With HSE06 + one-dimensional multiphonon theory, we obtain for a F-on-O substitution adjacent to a Ba-on-Hf substitution in baddeleyite-type HfO2 (on the O site with 3 Hf neighbours at a mean 2.08 Å, net spin 1 μB at charge 0 and 0 μB at charge -1) (remark: one charge is never the lowest (negative U); the host also self-traps holes; from an extrapolated curve; near or past the s-wave limit, so it only shows fast capture; such values missed their lab check badly, and real capture can be far faster) a σ_p (direct multiphonon, 300 K, q = -1) of 5.9e-14 cm², a σ_p (direct multiphonon, 150 K, q = -1) of 1.2e-13 cm², a σ_p (direct multiphonon, 450 K, q = -1) of 3.8e-14 cm², a nonradiative hole capture coefficient at 300 K, direct multiphonon emission, for a centre initially in charge state -1 of 3.9e-07 cm³/s and a local Arrhenius activation energy of the cross-section for capturing a hole at charge -1, near 300 K of -0.03 eV.